Calculated properties

At the RPBE on r2SCAN geometries level, the point defect Ag_Si in RuSi [Pm-3m] (remark: not checked against measurements; may not be converged with the cell's size) shows a solution energy (against bulk Ag and bulk Si) of 2.27 eV. At the transition-state theory on RPBE//r2SCAN+rVV10 level, the reaction O-AlMe2* + H2O → O-AlMe(OH)* + CH4 (co-reactant's ligand exchange; following O-H* + AlMe3 → O-AlMe2* + CH4; the grafted Al is bonded to one O and one OH of the surface) on OH-terminated amorphous HfO2 (6.7 OH/nm²) (in-plane supercell area 1.19 nm²) (remark: r2SCAN+rVV10 missed its lab check on barriers; a higher saddle may lie on the way; one patch of a glass that a learned potential made; the barrier may be largely the molecule's release from another site; this method's largest rise lies between other states) shows a log10 of the rate of crossing the barrier in s⁻¹ (from the gas at 1 Torr, per free site, 100 °C) of -7.8, a log10 of the rate of crossing the barrier in s⁻¹ (from the gas at 1 Torr, per free site, 200 °C) of -5.8, a log10 of the rate of crossing the barrier in s⁻¹ (from the gas at 1 Torr, per free site, 300 °C) of -4.5 and a log10 of the rate of crossing the barrier in s⁻¹ (from the gas at 1 Torr, per free site, 400 °C) of -3.6. According to r²SCAN, hcp-Ru STGB (10-13)[1-210] with In solute (Ru substitutional site, 2.3 Å off the boundary plane, 1 solute/0.67 nm²) (remark: this method missed its lab check) has a segregation energy from a substitutional site in bulk Ru (negative if bound) of -0.40 eV. At the r2SCAN molecular dynamics level, a primary knock-on oxygen atom in InGaZnO4 (layered, Ga/Zn-ordered, axes b < a < c, PKA bonded to 1 Ga and 3 In, 182-atom supercell, 0 K, recoil ~3° off [100], 62° from the closest bond direction, impact parameter 0.9 Å to the In atom 3.9 Å ahead) (remark: this method missed its lab check in oxides; may be off, as a trajectory didn't conserve energy well; may depend on the k-points and the cell's size; from the kinematics of one head-on collision with a free atom) shows a minimum Xe ion energy to give the threshold recoil (for any lasting damage) of 35.4 eV and a minimum electron energy to give the threshold recoil (for any lasting damage) of 91.7 keV. According to DLPNO-CCSD(T)/CBS//B3LYP-D4 plus ωB97M-V/SMD solvation, the hydrolysis of the Si–H bond of SiH(OH)2-H in water (associative mechanism, in pure water, 3 extra water molecules treated explicitly) (remark: this method missed its lab check; in ωB97M-V/SMD it lies below a neighboring minimum, so is no barrier from that side) has a Gibbs energy of the first transition state relative to the separated reactants (Si-O forms and H transfer, 25 °C) of 83.3 kJ/mol. At the r2SCAN+rVV10 on r2SCAN geometries level, the recoil ejection of WH from the surface of H-modified W(110) (3.5 H nm⁻² added to the bare surface) (kick along the outward normal to the group WH as a whole with ligands that it shared with its neighbours, which has 10 W-W and 2 H-W bonds to the surface and whose W lies 1.06 Å below the highest atom, 0.85 nm² cell at 0 K) (remark: the same calculation in r2SCAN missed its lab check on differences between elements' cohesive energies) shows a frozen-atom removal energy (to take neutral WH far away with every atom frozen) of 11.55 eV. According to LAK on r2SCAN geometries, an O atom (bonded to 1 Ga and 2 Zn; to 1 In, 1 Ga and 2 Zn without the defect; 3.14 Å from the defect) at interstitial H (charge -1; as a hydroxyl; nearest metals Ga at 2.3 Å, Zn at 2.5 Å, In at 2.6 Å, Ga at 3.1 Å and In at 3.1 Å) in a-InGaZnO (In:Ga:Zn = 2:3:1) (remark: such values missed their lab check; a learned potential made the glass; metals trap two of the electrons, and in HSE06 such forms are almost never as stable as charge +1; includes a lasting rearrangement of the glass; the sign means little, as η is near 1) has a quadrupole coupling C_Q of ¹⁷O of 3.56 MHz. According to harmonic transition-state theory on r2SCAN+rVV10//rev-vdW-DF2, the reaction Al(CH3)2Cl* → Al(CH3)2* + Cl* on Al-terminated γ-TiAl(110) precovered with 17.5 Al per nm² (1.37 nm² cell) (remark: the same calculation in rev-vdW-DF2 missed its lab check on clean surfaces' barriers; an adsorbed state may be short-lived; the slab's lower magnetic state isn't used; may be too fast, as any rise to the separated fragments isn't counted) has a log10 of the forward rate constant in s⁻¹ (200 °C) of 9.8, a log10 of the forward rate constant in s⁻¹ (300 °C) of 10.5 and a log10 of the forward rate constant in s⁻¹ (400 °C) of 11.0. According to HSE06, an In dangling bond (backed by two P and one O) with added OH near the interface of Al2O3 on In-terminated InP(001) (in InP, 0.3 Å from the lower cation-terminated InP(001)/Al2O3 interface (no. 2)) (remark: one site in one model; the defect moves or rebonds away from this site; the site was built around H, so may be tight; a lower structure may be missing; the passivant also bonds to other atoms; not checked against measurements) has a binding energy (positive if bound) relative to a free OH radical (Fermi level at the VBM of InP) of 2.51 eV, a binding energy (positive if bound) relative to a free OH radical (Fermi level at mid-gap of InP) of 3.18 eV and a binding energy (positive if bound) relative to a free OH radical (Fermi level at the CBM of InP) of 3.84 eV. According to r²SCAN, Si on Y's site next to a vacancy of O in cubic Y2O3 [Ia-3] (charge +1, C1 symmetry, local vibrational mode: the highest of 3) (remark: its lab check passed, but had no case like this) has a harmonic wavenumber of 689 cm-1 and a harmonic wavenumber (³⁰Si in place of ²⁸Si at the defect's Si) of 682 cm-1. At the RPBE on r2SCAN geometries level, the point defect Y_Ni in Ni2Si [Pnma] (most stable of the symmetry-inequivalent sites, chemical-potential limits from the pure elements or the onset of spontaneous vacancies, other compounds neglected) (remark: not checked against measurements) shows a solution energy (Ni-rich, Y from bulk Y) of 1.72 eV and a solution energy (Si-rich, Y from bulk Y) of 0.94 eV. According to r2SCAN on HSE06 geometries, the Be_Ga–Ca_Ga pair in GaN (charge -1, spin 1/2, about C1 symmetry, nucleus: N with 1 Be at 1.79 Å and 3 Ga at 1.94 to 1.95 Å, 2.65 Å from the atom with the most spin) has a quadrupole coupling eQVzz/h of ¹⁴N of -0.79 MHz and a net spin on the atom (in its Voronoi cell) of 0.104 electrons. At the r²SCAN level, cleavage along the (01-12) plane of WC [P-6m2] (WC structure, interlayer spacing of 0.41 Å at the cleavage plane before separation, one face C-terminated and the other W-terminated) (remark: r2SCAN probably overstates the clean faces' magnetism) shows a traction (at a rigid opening of 0.15 Å) of 47.3 GPa, a traction (at a rigid opening of 0.3 Å) of 72.5 GPa, a traction (at a rigid opening of 0.45 Å) of 82.3 GPa, a traction (at a rigid opening of 0.53 Å) of 83.3 GPa, a traction (at a rigid opening of 0.6 Å) of 82.6 GPa and a traction (at a rigid opening of 0.8 Å) of 74.4 GPa. According to rev-vdW-DF2, H2 adsorbed on Al/Rh-terminated RhAl(110) precovered with 8.9 CH3 per nm² (1.01 nm² cell) (remark: a rough estimate, and no saddle) has an energy to press the molecule through the layer, relative to the gas of 0.41 eV. At the RPBE on rescaled rev-vdW-DF2 geometries level, Ag substituting for one Mo atom at a depth of 3.0 Å in Mo(100) (remark: the same calculation in rev-vdW-DF2 missed its lab check on pure metals) shows a substitution energy (Ag taken from solid Ag, Mo returned to solid Mo) of 1.98 eV and a segregation energy (from the like site 4.6 Å deep, negative if this site is favored) of -0.13 eV. According to TASK, a vacant O site near the interface of orthorhombic-phase HfO2(100) on amorphous SiO2 (site in the amorphous SiO2 film, 3.3 Å off interface 2, CN = 2 (Si)) (remark: one site in one model; shallow levels aren't counted) has a stable charge with the Fermi level at the VBM of orthorhombic HfO2 of 2 e and a stable charge with the Fermi level at the CBM of orthorhombic HfO2 of 0.00 e. At the r2SCAN+rVV10 level, the reaction Be (adatom) + Ga (top layer) → Be (top layer) + Ga (adatom) (incorporation of an adatom) on clean (110)-oriented GaSb surface (in-plane supercell area 1.58 nm²) (remark: includes a rearrangement of the surface) shows a mean length of the Be atom's bonds to the host (as an adatom) of 2.73 Å. According to r2SCAN+rVV10 on rev-vdW-DF2 geometries, an ordered monolayer of the phosphonic acid C6H2F5O3P (R-PO(OH)2 → RPO3H* + ½ H2, R = pentafluorophenyl) on bare Ag(111) surface (remark: not checked against measurements; a small difference, which magnifies errors) has a reaction energy per added molecule (on going from 2.78 to 3.47 per nm², negative if favourable) of -2.5 eV and a reaction energy per added molecule (on going from 3.47 to 3.97 per nm², negative if favourable) of -1.9 eV. At the detailed balance with unit sticking on optB88-vdW//rev-vdW-DF2 level, a MoO2Br surface species on tetragonal MoSi2(110) with Mo and Si in the outermost layer (remark: the same calculation in rev-vdW-DF2 missed its lab check on binding energies) shows a log10 of the desorption rate constant in s⁻¹ (200 °C) of -29.6, a log10 of the desorption rate constant in s⁻¹ (300 °C) of -21.2 and a log10 of the desorption rate constant in s⁻¹ (400 °C) of -15.4. According to TASK, a regular Si atom (as a self-trapping site) near the interface of nitrided SiO2 on Si(001) (mixed N/O coordination (2 N, 2 O), 1.3 Å inside a-SiO2 from interface 1) (remark: one site in one model; shallow levels aren't counted) has a stable charge across the gap of Si of 0.00 e. According to HSE06, interstitial O near the interface of amorphous HfO2 on amorphous Al2O3 (0.9 Å into the amorphous Al2O3 from interface 2, bonded to 2 O at charge +2, bonded to 2 Al + 2 Hf at charge -2) (remark: one site in one model; includes a wider rearrangement of the stack; the defect moves or rebonds away from this site; not converged with the cell's size; this method missed its lab check) has an effective correlation energy U (charge -1) of -0.52 eV. At the rev-vdW-DF2//r2SCAN+rVV10 level, the reaction Si3H8(g) → Si2H5* + SiH3* (dissociative adsorption; Si2H5 goes to the Ge atom and SiH3 to the Sn atom) at the two atoms of one dimer (bare Ge and bare Sn) on otherwise H-passivated Ge(001)-2×1 surface (in-plane supercell area 2.56 nm²) (remark: r2SCAN+rVV10 missed its lab check on barriers; one fragment hasn't reached its own site; other bonds change too) shows a reverse barrier of 0.22 eV. At the r²SCAN level, the C_O–Y_Zr pair in ordered Hf0.5Zr0.5O2 [Pc] (C1-symmetry defect of charge -1 at a 4-fold coordinated oxygen site, polar orthorhombic structure with alternating (001) layers of hafnium and zirconium) shows a bond length C-O (at the defect) of 1.586 Å and a net spin moment of 0 μB. According to ωB97M-V/C-PCM//B3LYP-D4, the aqueous cleavage of the W-O bond of WO2(OH)-OWO2OH (a cluster model of WO3) by H3PO4 (no further explicit waters, etchant at 1 mol/L, a path on which the metal first binds the new group) (remark: this method missed its lab check; includes the metal's uptake of water; the metal may hold too few waters; forms with a further bridge, which can be much lower, were left out) has a Gibbs energy of the reactant complex relative to the separated reactants (25 °C) of -0.6 kJ/mol, a Gibbs energy of the first transition state relative to the separated reactants (W-O forms, 25 °C) of -5.9 kJ/mol, a Gibbs energy of the first intermediate relative to the separated reactants (with the bond whole and a new group other than water on the metal, 25 °C) of -27.5 kJ/mol, a Gibbs energy of the second transition state relative to the separated reactants (W-O forms, 25 °C) of -18.9 kJ/mol, a Gibbs energy of the second intermediate relative to the separated reactants (with the bond whole and a new group other than water on the metal, 25 °C) of -35.7 kJ/mol and a Gibbs energy of the product complex relative to the separated reactants (25 °C) of 27.3 kJ/mol. At the r²SCAN level, interstitial H in amorphous In-W oxide (In:W = 5:1) (charge +1, as a hydroxyl whose O is bonded to In at 2.13 Å, In at 2.34 Å, In at 2.40 Å, with the next O 1.64 Å from H) (remark: a learned potential made the glass; this method's wavenumbers just missed their lab check) shows a harmonic O-H stretch wavenumber of 3065 cm-1, a O-H bond length of 0.998 Å and a Bader charge of H of 0.62 e. At the HSE06 ΔSCF on r2SCAN+rVV10 geometries level, a C atom (in C4H10Al; bonded to 2 H, C and Al; one of 2 alike) of reacted AlEt3 (split into C4H10AlF (with F from the slab, on F) and C2H5 (on Si)) on β-Si3N4(0001) slab with 6.0 F and 6.0 NH per nm² on its surface (at a coverage of 0.67/nm²) (remark: not checked against measurements; other products may be lower) shows a core-level C 1s binding-energy shift (relative to C bonded to 2 H, C and Al in gaseous AlEt3) of -0.77 eV. At the r2SCAN+rVV10 level, a surface Mg atom (bonded to 5 O, and to N of the adsorbate; 0.1 Å above the adsorbate-free surface's top heavy atom; one of 3 alike) beside intact adsorbed Hf(NEtMe)4 on clean (100)-oriented MgO surface (at a coverage of 0.71/nm²) shows a shortest bond length Mg-O of 2.06 Å, a longest bond length Mg-O of 2.21 Å and a bond length Mg-N (to the adsorbate) of 2.46 Å. According to r²SCAN, the Hf_Al–V_Al pair in theta-Al2O3 (lowest-energy structure taken separately for each charge) (remark: the spin is unsure; the supercell may bias an open shell's anisotropy; not checked against measurements) has a slope of the formation energy with tensile biaxial strain in the (001) plane (charge 0) of -155 meV/% and a slope of the formation energy with tensile strain under uniaxial stress along [100] (charge 0) of -197 meV/%. According to RPBE//rev-vdW-DF2, Al(C2H5)3 adsorbed on Al-terminated D023-ZrAl3(110) (remark: the same calculation in rev-vdW-DF2 missed its lab check; some starts fell apart, so it may be short-lived) has an adsorption energy (negative if bound) of -0.04 eV and a formation energy (against Al(s), CH4(g) and H2(g)) of 4.92 eV. At the DD-r2SCAN level, the point defect Co_Al in rhombohedral perovskite LaAlO3 (total magnetic moment 2 μB for q = 0 and 3 μB for q = -1, metastable configuration at q = 0) (remark: a lower electronic state was found; such barriers missed their lab check, and real ones can be far lower) shows a classical capture barrier from the configuration-coordinate curves (electron capture at charge 0) of 1.28 eV, a Marcus capture barrier (electron capture at charge 0) of 1.49 eV and a Marcus capture barrier (hole capture at charge -1) of 0.24 eV. According to HSE06, Si3N4/Si(001) interface with a nearby nitrogen vacancy (site in the amorphous Si3N4 film, 2.3 Å off interface 2, CN = 3 (Si)) (remark: one site in one model; includes a wider rearrangement of the stack; the carrier is trapped on other atoms nearby; its rebonding leaves an atom further out short of a bond; this method missed its lab check) has a transition level above valence band of amorphous Si3N4 (0/-1) of 2.35 eV and a transition level below conduction band of amorphous Si3N4 (0/-1) of 2.10 eV. According to r2SCAN+rVV10, a reconstructed hydroxylated tetragonal SrTiO3(001), SrO-terminated, with OH bridging two Sr and lattice OH, after replacing 0.8 OH per nm² by F (1.21 nm² slab cell) (remark: from a provisional projection) has a mean F-Sr ICOHP (added F bonded to 2 Sr) of -0.95 eV and a mean F-Sr bond order ICOBI (added F bonded to 2 Sr) of 0.11.